{"compound": "gaseous ZrEtCl", "system": "name: chloro(ethyl)zirconium", "method": "r2SCAN-D4//ωB97X-D3(BJ)", "remark": "not checked against measurements", "E(neutral) − E(anion) at the anion's equilibrium geometry [eV]": 0.84}